- In2SbBr [P-6m2], pressure: 3 GPa: PBE+D4 density of states within about 0.2 eV of the Fermi level 0.384 states/eV per atom